Computed values

formula; space group; case; theory; remark; result
monoclinic HfO2; P21/c; interstitial Hf, charge +1, spin 1/2, about C1 symmetry, nucleus: Hf with 7 O at 2.11 to 2.26 Å and 1 Hf at 2.72 Å, 2.72 Å from the atom with the most spin; r2SCAN on HSE06 geometries; -; net spin on the atom (in its Voronoi cell) 0.247 electrons
aqueous cleavage of the Si-N bond of Si(NH2)2-NH in the ring Si(NH2)2NH(SiH2NH) (a cluster model of silicon nitride) by HF with H3O⁺; -; 1 M pre-complexed etchant, +3 explicit H2O, associative route; ωB97M-V/C-PCM//B3LYP-D4; "this method missed its lab check; ωB97M-V's Si-N barriers are far below those from measured etch rates"; "Gibbs energy barrier at 25 °C (largest rise from the reactants or any minimum reached first) 17.6 kJ/mol; log10 of the Eyring rate per bond in s⁻¹ (25 °C, 1 mol/L of preassociated etchant) 9.7"
interstitial oxygen in amorphous indium gallium zinc oxide (In:Ga:Zn = 1:3:2); -; site hosting a peroxo group at net defect charge 0, with Ga–O (1.87 Å) and Zn–O (2.07 Å) bonds to one atom and two In–O bonds (2.19, 2.25 Å) to the other; r²SCAN; "a learned potential made the glass; not checked against measurements, and a related check on crystals missed; a single hole may be bound too weakly; one site in one model"; effective correlation energy U -0.25 eV
gas-phase dissociative ionization e⁻ + Co(MeCp)H → CoH⁺ + MeCp + 2 e⁻; -; -; PBE0-D3(BJ)//ωB97X-D3(BJ); not checked against measurements; thermochemical threshold energy at 0 K 11.13 eV
Ti vacancy in amorphous Ru50Ti50; -; avg. over sites; r²SCAN; "not checked against measurements; a learned potential made the glass; only 1 site gave a value; sites were chosen for an easy hop of the host's atom"; formation energy (against bulk Ti) 2.28 eV
pair of neutral Cl and Cu atoms in vacuum; -; pair energy minus the sum of the isolated-atom energies, lowest state found; scalar-relativistic LDA; not checked against measurements; "interaction energy (0.5 Å apart) 941.3 eV; interaction energy (0.6 Å apart) 516.6 eV; interaction energy (0.7 Å apart) 281.0 eV; interaction energy (0.8 Å apart) 159.4 eV; interaction energy (0.9 Å apart) 94.44 eV; interaction energy (1 Å apart) 57.52 eV"
gaseous PdCp(OH); -; name: (cyclopentadienyl)(hydroxo)palladium; ωB97M-V without VV10//ωB97X-D3(BJ); "not checked against measurements; a ground state's spin is unsure"; mean static electronic polarizability 14.5 Å³
solid Al(C8H19N2)Cl2 (C8H19N2 has SMILES CN(C)CC[N-]C(C)(C)C); -; molecular crystal, space group P21, 2 formula units per primitive cell; r2SCAN-D4//rev-vdW-DF2; the same calculation in rev-vdW-DF2 missed its lab check on differences between like compounds; "static sublimation energy (no vibrations) 102.5 kJ/mol; sublimation enthalpy at 298 K (estimated as the static energy minus 2RT) 97.6 kJ/mol; D4 dispersion part of the static sublimation energy 53.8 kJ/mol"
InGaZnO4 in a low-density amorphous state at 4.75 g/cm³; -; Zn atom (bonded to 4 O at 1.97 to 2.08 Å), quenched, defect-free, sample ID 3; r2SCAN with semicore states; "such values missed their lab check; a learned potential made the glass"; quadrupole coupling C_Q of ⁶⁷Zn 12.1 MHz
Ag interstitial in a-Ti42Si8N50; -; geometry-optimized from the largest cavities, site average; r²SCAN; a learned potential made the glass; "Bader charge of Ag (at the easiest hop's saddle) 0.17 e; Bader volume of Ag (at the easiest hop's saddle) 18.3 Å³; magnetic moment of Ag (at the easiest hop's saddle) 0.0 μB; distance from Ag to its nearest atom (at the easiest hop's saddle) 2.23 Å"
unmodified copper (111); -; ordered monolayer of the thiol C6H6S (R-SH → RS* + ½ H2, R = phenyl), coverage 3.64 molecules nm⁻², 1 per surface cell; rev-vdW-DF2; "this kind of calculation missed its lab check; without the metal adatoms that real thiolates bind; such tilts were far too large"; tilt of the tails from the surface normal 47 degrees
substitutional Ti at the Mo site 2.4 Å below the Si-terminated (10-11) surface of hexagonal MoSi2; -; -; r2SCAN+rVV10 on rescaled rev-vdW-DF2 geometries; the same calculation in rev-vdW-DF2 missed its lab check on pure metals; "substitution energy (Ti taken from solid Ti, Mo returned to solid Mo) -0.08 eV; segregation energy (from the like site 4.6 Å deep, negative if this site is favored) 0.19 eV"
TiSi; Pnma; free-standing 0.54 nm thick (010) film, 3 atomic layers, 300 K, current along [100]; r²SCAN; not checked against measurements; "ballistic conductance per width 1.40 G₀/nm; ballistic conductance per cross-sectional area 0.199 ×10¹⁵ S/m²; ratio to the bulk's ballistic conductance per area 0.832; ratio to the bulk's conductivity (at the same constant relaxation time) 0.547"
tungsten; Im-3m, no. 229; Ru at a substitutional site; PBEsol on r2SCAN geometries; not checked against measurements; solution energy (against bulk Ru) 0.86 eV
reaction 13/3 AlH3(N(CH3)3)(g) + TiI4(g) → Al3Ti(s) + 4/3 AlI3(g) + 13/3 N(CH3)3(g) + 13/2 H2(g); -; -; ωB97M-V with measured sublimation enthalpies and rev-vdW-DF2's formation energy of the solid; this method missed its lab check; reaction enthalpy at 298 K -1.51 eV
EtCOOH adsorbed on hydroxylated monoclinic ZrO2(-111), with 4.5 bridging OH per nm²; -; molecularly adsorbed at 0.75 per nm²; rev-vdW-DF2//r2SCAN+rVV10; "not checked against measurements; at best metastable, as a reacted form is lower in r2SCAN+rVV10; a bond of the surface opens"; adsorption energy (negative if bound) -1.37 eV
the aqueous cleavage of the Si-Cl bond of Si(SiH3)3-Cl (a cluster model of silicon after a halogen's etch) by F⁻; -; 4 further explicit waters, etchant at 1 mol/L, associative path; LC-ωPBE-D3(BJ)/SMD//B3LYP-D4; "this method missed its lab check; the change with temperature is unreliable; rough, as its top isn't a saddle"; log10 of the Eyring rate per bond in s⁻¹ (80 °C, 1 mol/L of etchant) 6.3
amorphous In-Ga-Zn oxide (In:Ga:Zn = 1:1:2); -; "O atom (bonded to 2 In and 2 Zn; 3.17 Å from the defect) at an O vacancy (charge 0; the missing O was bonded to 2 In and 2 Zn; nearest metals Zn at 1.7 Å, In at 1.7 Å, In at 2.3 Å, Zn at 3.0 Å and Ga at 3.5 Å)"; r²SCAN; "such values missed their lab check; a learned potential made the glass; the structure isn't a minimum in HSE06"; "quadrupole coupling C_Q of ¹⁷O -2.25 MHz; field-gradient asymmetry η 0.47"
gas-phase reaction AuMe(OH2) → AuMe + H2O; -; -; ωB97M(2)//PBE0-D3(BJ); this method missed its lab check; bond dissociation enthalpy at 298 K 72.2 kJ/mol
wurtzite ZnO(0001) with a bridging hydroxyl coverage of 5.6 OH/nm²; -; reaction OH* + EtSH → SEt* + H2O (surface group's replacement), 1.08 nm² surface cell; RPBE//r2SCAN+rVV10; "not checked against measurements; the polar slab has an unscreened field; the product isn't quite the equation's"; "reaction energy (from the separated reactants to the separated products) -0.30 eV; reaction energy (from the separated reactants to the adsorbed products, before desorption) -0.90 eV; desorption energy of the gaseous product 0.60 eV"
gas-phase ion-pair formation e⁻ + SnMe → Sn⁺ + CH3⁻ + e⁻; -; -; r2SCAN-D4//ωB97X-D3(BJ); not checked against measurements; thermochemical threshold energy at 0 K 9.49 eV
reaction Ru(Me-amd)2(CO)2* + O* → Ru(CH3NC(CH3)NCH2)(Me-amd)(CO)2* + OH* on Ru(10-11); -; Me-amd: N,N'-dimethylacetamidinate; rev-vdW-DF2; "this method missed its lab check; a lower path, on which other bonds change too, may exist"; activation barrier from the separately adsorbed reactants 1.42 eV
Ge(100)-(2×1) with OH-Ge-Ge-H dimers, all oriented the same way along the row; -; reaction O-H* + AlCl3 → O-AlCl2* + HCl (first ligand exchange), 1.28 nm² surface cell; transition-state theory on r2SCAN+rVV10; "this method missed its lab check on barriers; the products lie above the transition state"; "log10 of the rate constant of crossing the barrier in s⁻¹ (from the adsorbed state, 100 °C) 2.0; log10 of the rate constant of crossing the barrier in s⁻¹ (from the adsorbed state, 200 °C) 4.2; log10 of the rate constant of crossing the barrier in s⁻¹ (from the adsorbed state, 300 °C) 5.7; log10 of the rate constant of crossing the barrier in s⁻¹ (from the adsorbed state, 400 °C) 6.7"
gas-phase reaction Al(EtCp)I2 → Al(cyclo[C(CH2)CHCHCHCH])I2 + CH3; -; -; r2SCAN-D4//PBE0-D3(BJ); not checked against measurements; reaction enthalpy at 298 K 291.6 kJ/mol